Simulation summary

Task: estimate the DFT-PBEsol result for Cu8Ti3 (C2/m).
Answer: theoretical VBM–CBM gap 0.00 eV

Task: estimate the SCAN result for ScPt₂Cd (P4/mmm, tetragonal).
Answer: density of electronic states g(E) within roughly 0.2 eV on either side of the Fermi level 0.255 states/eV per atom and average Fermi velocity 8.392 10⁵ m/s

Q: What does BEEF-vdW give for SnIrSSe₃ (Pm, monoclinic)?
A: The V/N is 23.1 Å³/atom.

Task: estimate the DFT (r2SCAN) result for La₂Ni₃MnPb₄ (P-4m2, tetragonal) (remark: not the ground state).
Answer: calculated density 9.874 g cm⁻³, average distance from each atom to its closest neighbor 2.790 Å, cell parameter a 4.583 Å, lattice parameter c 10.71 Å and mean first-shell distance at the Pb site 2.670 Å

Task: estimate the HSE06+D3 result for BClBrI (P2₁/m, monoclinic) (+1% biaxial strain in the (010) plane, other dimensions held).
Answer: theoretical VBM–CBM gap 4.57 eV

Q: What does DFT (r2SCAN) give for BaFe₂Ga₅ (Immm, orthorhombic)?
A: The calculated density is 6.479 g cm⁻³, the average distance from each atom to its closest neighbor is 2.576 Å, the cell parameter a is 4.107 Å, the lattice constant b is 7.132 Å, the lattice parameter c is 10.46 Å and the ⟨d⟩ from the Fe site to its 7 NNs is 2.500 Å.

Task: estimate the r2SCAN+rVV10 result for VSn₃S₄Te₄ (P3m1, trigonal).
Answer: heat of formation -0.38 eV atom⁻¹

Task: estimate the PET-OMAD-S (machine-learned potential) result for Ti3NbC2N2 (R-3m).
Answer: Hill-averaged shear modulus G_H 165.8 GPa, Hill-averaged Young's modulus 409.4 GPa, elastic modulus C11 465.8 GPa, elastic modulus C12 138.6 GPa, elastic modulus C13 165.0 GPa and elastic modulus C33 447.6 GPa